MACE-MPA-0 (machine-learned potential) run on TaMo7 in C2/m finished: ΔEf = -0.06 eV per atom
GFN1-xTB (tight binding) run on orthorhombic SnPb4SeTe4 in Imm2, No. 44, -1.2% uniaxial strain parallel to [001] finished: volume per atom = 28.2 Å³/atom
EAM (force field) run on hexagonal Co6WTa in P-6m2, No. 187, (0001) biaxial strain, ε = -0.75% finished: E_strained − E_unstrained = 1.720 meV/atom, ⟨σ∥⟩ (tension positive) = -3.100 GPa
revTPSS run on cubic SbTe in Fm-3m, No. 225, using the BiTe cell parameters finished: theoretical Eg = 0.00 eV
DFT (LDA) run on tungsten(IV) sulfide (WS2), two-dimensional crystal finished: electron affinity χ = 3.95 eV
PBE+D3 run on tetragonal NaCsF2 in P4/mmm, No. 123 finished: ΔEf = -2.72 eV per atom
DFT-PBEsol run on tetragonal Ti2ZrCa3O9 in P4/mmm, No. 123 finished: harmonic average of the effective mass of holes over crystal directions = 1.614 m0
DFT-PBE run on tetragonal VHfN2 in P4/mmm, No. 123, ferromagnetic order finished: average DOS within approximately ±0.4 eV of the Fermi level = 0.661 states/eV per atom, spin polarization ratio near the Fermi energy = 37.77 %, maximum atom-resolved spin moment = 0.995 μB
DFT-PBE run on trigonal AlInCu2O4 in P-3m1, No. 164 (remark: without LO-TO splitting) finished: highest Γ-point phonon frequency = 719 cm⁻¹
HSE06@PBE run on InBiSe3, two-dimensional crystal, strained -1.6% along both in-plane axes finished: theoretical Eg = 1.87 eV
DFT-PBEsol run on monoclinic Nb2TiHf3N6 in C2/m, No. 12, +1.5% uniaxial strain parallel to [001] finished: average DOS within approximately ±0.4 eV of the Fermi level = 0.361 states/eV per atom
DFT-PBEsol run on 2H-SiC in P63mc, at 10 GPa finished: static k value = 10.4 [measured: SiC (6H, P63mc) at ambient pressure: static permittivity = 9.6 (298 K)]
DFT (LDA) run on Mg2SiGeO6 in R3, +1% biaxial strain in the (0001) plane finished: lattice strain Δd/d0 of the (0001) planes = -0.543 %
rev-vdW-DF2 run on monoclinic PtHfS2Se2 in P2/m, No. 10 finished: volume per atom = 22.0 Å³/atom
PET-OMAD-S (machine-learned potential) run on monoclinic InScY2N4 in Cm, No. 8, (001) biaxial strain, ε = -1% finished: E_strained − E_unstrained = 2.841 meV/atom, ⟨σ∥⟩ (tension positive) = -3.521 GPa
DFT (r2SCAN) run on hcp yttrium, -1.5% uniaxial strain parallel to [11-20] finished: lowest q = 0 optical phonon frequency ν_opt (minus sign if imaginary) = 84.16 cm⁻¹